1. amorphous InGaZnO4 cooled from the melt at 270 K/ps, O atom (bonded to 2 In and 1 Zn; to 2 In and 2 Zn without the defect; 3.19 Å from the defect) at interstitial H (charge -1; as H on metal; nearest metals Zn at 1.6 Å, In at 1.8 Å, Zn at 3.0 Å, Ga at 3.2 Å and In at 3.3 Å): HSE06 on r2SCAN geometries (remark: such values missed their lab check; a learned potential made the glass; usually not the lowest form at this charge; includes a lasting rearrangement of the glass) electric quadrupole coupling constant C_Q of the O-17 nucleus 4.42 MHz